DFT results

Compound & Symmetry & Case & Method & Remark & Result \\
\hline
PbC2Si5 & Cm & - & GGA-PBEsol & - & lowest zone-center optical phonon frequency (negative if imaginary) 51.05 cm⁻¹ \\
monoclinic InGa3N3As & Cm, No. 8 & (010) in-plane biaxial strain of +3%, no out-of-plane cell relaxation & PET-OMat-S (machine-learned potential) & - & lowest zone-center optical phonon frequency (negative if imaginary) 77.54 cm⁻¹ \\
tetragonal AgCu2 intermetallic & I4/mcm, No. 140 & - & LDA & - & cell volume per atom 14.1 Å3/atom \\
orthorhombic La2Pt4ZnAg3 intermetallic & C222, No. 21 & (100) plane strained biaxially by -2% & SevenNet-l3i5 (machine-learned potential) & - & strain energy per atom 8.175 meV/atom; mean in-plane stress σ_∥ (positive = tensile) -3.183 GPa \\
tetragonal yttrium nickel phosphide YNiP2 & I-4m2, No. 119 & - & r²SCAN+rVV10 & - & cell volume per atom 16.4 Å3/atom \\
trigonal Ta2W7 intermetallic & P-3m1, No. 164 & - & GGA-PBEsol & - & electrical resistivity at 300 K 4.8 μΩ cm \\
rhombohedral K2PbSeSO8 & R3m, No. 160 & - & HSE & - & formation energy per atom -1.48 eV/atom \\
β-NbNO & - & (010) plane strained biaxially by +0.5% & GGA-PBEsol & - & strain energy per atom 0.759 meV/atom; mean in-plane stress σ_∥ (positive = tensile) 2.286 GPa \\
CaSnSeO6 & P312 & - & SevenNet-l3i5 (machine-learned potential) & - & cell volume per atom 13.2 Å3/atom \\
monoclinic Cu2HgSnSe3Te & Cm, No. 8 & - & HSE & doubtful & theoretical electronic band gap 0.32 eV \\
cubic VNi intermetallic & Pm-3m, No. 221 & - & AM05 & - & magnetization M 0.49 μB/atom \\
bcc vanadium metal & - & under uniaxial strain of -1.5% in the [111] direction & AM05 & doubtful: the average over energy may be far from the value at the Fermi level itself, and can even change the other way & density of states within about 0.2 eV of the Fermi energy 1.727 states/eV per atom \\